Simulation summary

crystal & space group & system & functional & remark & substitution energy [eV] \\
\hline
AuCu I & - & point defect In_Cu, 1/16 substitution & hybrid DFT (HSE06) & doubtful: it relaxed to a cell whose proportions differ from the given one's by over 8% & -0.2 \\
PtPdAl & Pnma & Hg substituting for Al, 1 in 8 & r²SCAN+SOC & doubtful: it includes the strain energy of another functional's geometry & 2.6 \\
Ag2CuTiS4 & I-42m, #121 & point defect Sc_Ti, 1/4 substitution & hybrid DFT (HSE06) & - & 0.4 \\
Al3As2Sb & P1, #1 & point defect Sn_Al (site 4 of 6), 1/12 substitution & PBEsol+D3(BJ) & doubtful: it includes the strain energy of another functional's geometry & 1.1 \\
Pt3In2 & P63/mmc, #194 & point defect Ni_Pt, 1/24 substitution & DFT (LDA) & doubtful: it includes the strain energy of another functional's geometry & 0.6 \\
CaCo2P2 & P3221, #154 & point defect Cu_Co (site 2 of 2), 1/12 substitution & MACE-MPA-0 (machine-learned potential) & - & 1.3 \\
silver hydrogen phosphate & P3112, #151 & point defect Hg_Ag (5-fold site), 1/6 substitution & MACE-MPA-0 (machine-learned potential) & - & 0.1 \\
Pd6Ge2As & P31m, #157 & point defect Si_Ge, 1/12 substitution & DFT (PBEsol) & - & -0.4 \\
Mg4As3 & I-43d, #220 & point defect Pb_Mg, 1/16 substitution & DFT (PBEsol) & - & 1.2 \\
Sr3ScRhO6 & R-3c & La substituting for Sr, 1 in 12 & r²SCAN+D3(BJ)-ATM & doubtful: it includes the strain energy of another functional's geometry & 0.1 \\
double perovskite Ba2CdWO6 & Fm-3m, #225 & point defect Hg_Cd, 1/4 substitution & r²SCAN+D3(BJ) & - & 2.6 \\
V6SnGe & Pm-3, #200 & point defect Ga_Sn, 1/4 substitution & hybrid DFT (HSE06) & - & -0.5 \\